Simulation summary

La₂Ni₃Rh (space group R-3m), element: H by r2SCAN meta-GGA -> mean binding energy of the H atoms taken up on filling 0.27 eV